Computed values

formula, system, method, remark, surface stress along the 5.11 Å cell edge (tensile positive) [N/m], "surface stress f⊥ (perpendicular to the 5.11 Å cell edge, positive for tension) [N/m]", absolute shear surface stress along the 5.11 Å lattice vector [N/m]
"slab model of the monoclinic Hf₀.₅Zr₀.₅O₂ (001) surface (P21/c, free-standing, 6 cation layers)", "Hf and Zr in alternate planes, 1×2 cell, bare", r2SCAN+rVV10, not checked against measurements, -0.45, 2.27, 0.10